First-principles data

With SG4, we obtain for IrPtSn4 (No. 123) ((001) in-plane biaxial strain of -0.8%) a cell volume per atom of 21.5 Å³ per atom. Calculations on La2TeSeS (No. 10) with HSE06+D3(BJ) yield a cell volume per atom of 31.7 Å³ per atom. Calculations on Cs3PS3 (No. 160) with MS0 yield a cell volume per atom of 35.6 Å³ per atom. With LDA, we obtain for BiSc3Se6 (No. 6) a cell volume per atom of 23.9 Å³ per atom. With HSEsol, we obtain for In4N2PAs (No. 82) ((001) in-plane biaxial strain of +1.5%) a cell volume per atom of 20.1 Å³ per atom. Calculations on MoNi5 (Cmmm) with OFR2 yield a cell volume per atom of 11.1 Å³ per atom. Calculations on CSi3 (P-6m2) with MEAM (force field) yield a cell volume per atom of 15.1 Å³ per atom. With GGA-PBEsol, we obtain for AgAuAl2O4 (No. 187) (ε_[0001] = +2%, uniaxial) a cell volume per atom of 11.1 Å³ per atom.